Computed values

r2SCAN on HSE06 geometries run on monoclinic HfO2 [P2_1/c], defect pair of N at an interstitial site and a Nb-for-Hf substitution (N(i)–Nb(Hf)), charge -1, spin 1/2, about C1 symmetry (remark: this charge is never the stable one) finished: net spin magnetization summed over all Hf sites = 0.04 electrons, net spin magnetization summed over all N sites = 0.02 electrons, net spin magnetization summed over all Nb sites = 0.77 electrons, net spin magnetization summed over all O sites = 0.16 electrons